First-principles data

bare Ru(0001) versus hydroxylated wurtzite ZnO(0001), with 5.6 bridging OH per nm², initial uptake of bis(cyclopentadienyl)ruthenium with no inhibitor, gas-phase precursor at a pressure of 10 Pa | transition-state theory on r2SCAN+rVV10 (no better than guessing on published processes) (remark: this method missed its lab check on sticking probabilities; first steps on ideal surfaces, not a film's selectivity; the limits are for a further step that takes 1 s or no time; this approach missed its lab check on selectivity; uptake on Ru(0001) may be too high) | lower bound on log10(r_uptake on Ru(0001) / r_uptake on ZnO) at 150 °C: 13.2 | lower bound on log10(r_uptake on Ru(0001) / r_uptake on ZnO) at 250 °C: 11.6 | lower bound on log10(r_uptake on Ru(0001) / r_uptake on ZnO) at 350 °C: 10.4 | upper end of the range of log10(rate on Ru(0001) / rate on ZnO) for uptake at 150 °C: 16.9 | upper end of the range of log10(rate on Ru(0001) / rate on ZnO) for uptake at 250 °C: 14.0 | upper end of the range of log10(rate on Ru(0001) / rate on ZnO) for uptake at 350 °C: 12.4